Compound; Space group; System; Theory; Remark; Result
monoclinic HfO2; P21/c; Mo on Hf's site, net spin 1 μB at charge -3 and 0 μB at charge -4, in a metastable form at charge -3; DD-r²SCAN; "one charge is never the lowest (negative U); the host also self-traps holes; such values missed their lab check"; PL FWHM (0 K, hole capture, initial charge -4) 0.48 eV
4H-SiC; P6₃mc; nitrogen interstitial (Nᵢ), total magnetic moment 0 μB for q = +1 and 1 μB for q = 0; DD-r²SCAN; such values missed their lab check; luminescence band width at 0 K for capture of an electron by the defect with charge +1 0.48 eV